Calculated properties

PBEsol run on perovskite SrTiO3 with 1 Hf for Ti in 4 formula units, (001) film clamped to the lattice of SrRuO3, space group P1 (remark: not checked against measurements; functionals give different space groups; for one orientation of the dopants) finished: strain energy E_strain relative to the zero-stress cell = 2.4 meV per formula unit, mean in-plane stress σ∥ (tension positive) = -1.1 GPa, externally imposed biaxial lattice strain (tension taken as positive) = -1.06 %
LDA run on anatase phase of TiO2, (112) film at +2% biaxial strain, space group C2/c (remark: not checked against measurements) finished: strain energy E_strain relative to the zero-stress cell = 19.1 meV per formula unit, mean in-plane stress σ∥ (tension positive) = 4.5 GPa
PBEsol run on TiO2 (rutile), (101) film strained 50% of the way to the lattice of MoO2, space group P1 (remark: not checked against measurements) finished: strain energy E_strain relative to the zero-stress cell = 22.9 meV per formula unit, mean in-plane stress σ∥ (tension positive) = 5.6 GPa, in-plane film strain due to the basal lattice mismatch (positive if tensile) = 2.75 %, c-parameter misfit strain imposed on the film plane (+ tensile, − compressive) = -2.82 %
PBEsol run on perovskite BaZrO3, (111) film at 0% biaxial strain, space group P-1 (remark: not checked against measurements; its symmetry isn't settled) finished: strain energy E_strain relative to the zero-stress cell = 0.1 meV per formula unit, mean in-plane stress σ∥ (tension positive) = 0.1 GPa
r²SCAN+rVV10 run on SrTiO3 with the perovskite structure, (111) film at +3% biaxial strain, space group Cc (remark: not checked against measurements) finished: strain energy E_strain relative to the zero-stress cell = 105.4 meV per formula unit, mean in-plane stress σ∥ (tension positive) = 8.9 GPa
PBEsol run on anatase-phase TiO2 with 2 Al substituted for Ti and 1 O atom removed in a cell of 8 formula units, lowest arrangement found, (001) film at +2% biaxial strain, space group P-1 (remark: not checked against measurements) finished: strain energy E_strain relative to the zero-stress cell = 5.9 meV per formula unit, mean in-plane stress σ∥ (tension positive) = 0.8 GPa
PBEsol run on rutile TiO2, (111) film clamped to the lattice of RuO2, space group Cm (remark: not checked against measurements; its symmetry isn't settled) finished: strain energy E_strain relative to the zero-stress cell = 28.8 meV per formula unit, mean in-plane stress σ∥ (tension positive) = -4.8 GPa, in-plane film strain due to the basal lattice mismatch (positive if tensile) = -2.77 %, c-parameter misfit strain imposed on the film plane (+ tensile, − compressive) = 5.25 %
r²SCAN+rVV10 run on CaHfO3 with the perovskite structure, (001) film at +1% biaxial strain, space group P21/m (remark: not checked against measurements) finished: strain energy E_strain relative to the zero-stress cell = 14.6 meV per formula unit, mean in-plane stress σ∥ (tension positive) = 3.6 GPa
LDA run on rutile TiO2, (101) film strained 25% of the way to the lattice of SnO2, space group P21/c (remark: not checked against measurements; its symmetry isn't settled) finished: strain energy E_strain relative to the zero-stress cell = 10.5 meV per formula unit, mean in-plane stress σ∥ (tension positive) = 4.5 GPa, in-plane film strain due to the basal lattice mismatch (positive if tensile) = 0.95 %, c-parameter misfit strain imposed on the film plane (+ tensile, − compressive) = 2.34 %
PBEsol run on perovskite-type SrTiO3 in which zirconium replaces 1 of the titanium atoms in 4 formula units, (110) film at +2% biaxial strain, space group P1 (remark: not checked against measurements; for one orientation of the dopants) finished: strain energy E_strain relative to the zero-stress cell = 37.0 meV per formula unit, mean in-plane stress σ∥ (tension positive) = 4.9 GPa